Computed values

Compound	Symmetry	Functional	Formation energy from the elements [eV atom⁻¹]
Au3Pd12Sb	No. 123	r²SCAN	-0.15
Tc2RaO8	No. 12	r²SCAN	-1.97
Al3Au2NiZrSc2	No. 38	r²SCAN	-0.77
Rb2Pu2O5	P4/mmm	r²SCAN+U	-2.76
In3Er2DyTe6	No. 12	r²SCAN+rVV10	-1.12
ZrTiMn2	P4/mmm	r²SCAN	-0.06
Pt4Mg3Si2	No. 12	r²SCAN	-0.78
Zn2EuGe2	No. 139	r²SCAN	-0.45